RPBE + transition-state theory with a kT/h prefactor predicts that an intact Si–O bond near the interface between HfO2 and Si(001) (0.1 Å into the Si from interface 2, the lower (001) face of Si against HfO2, total charge 0, reaction: Si-O + H2 → Si-H + H-O) (remark: one path at one site in one model; not checked against measurements) has a log10 of the zero-point-energy-corrected forward reaction frequency in Hz (s⁻¹) at 125 °C of -16.2 and a log10 of the zero-point-energy-corrected forward reaction frequency in Hz (s⁻¹) at 400 °C of -4.1.